With DFT-HSE06, we obtain for silver titanium selenide (Ag2TiSe3) (Cmc2_1) (in the Ag2SnSe3 lattice) a calculated band-gap energy of 1.33 eV.
With DFT-HSE06, we obtain for Sn2Si4C3Ge3 (Pmm2) ((010) in-plane biaxial strain of +1%) a calculated minimum direct band gap of 0.488 eV.